First-principles data

We ran vdW-DF on TaWSe4 (P-3m1) and found that its density of states within about 0.4 eV of the Fermi energy is 0.350 states/eV per atom. We ran revPBE on Zr4Co7Ge6 (Im-3m) (+0.5% uniaxial strain along [001]) and found that its density of states within about 0.4 eV of the Fermi energy is 0.553 states/eV per atom, its E<sub>strain</sub> is 0.238 meV atom⁻¹ and its axial stress under uniaxial loading (tensile positive) is 1.047 GPa. We ran r2SCAN on PbSi<sub>11</sub> (No. 156) (same cell size and shape as GeSi<sub>11</sub>) and found that its density of states within about 0.4 eV of the Fermi energy is 0.091 states/eV per atom. When AlTaTi<sub>2</sub>C<sub>2</sub> (No. 194) (-3.6% isotropic strain within the (0001) plane) is calculated with r2SCAN, the density of states within about 0.4 eV of the Fermi energy is 0.327 states/eV per atom.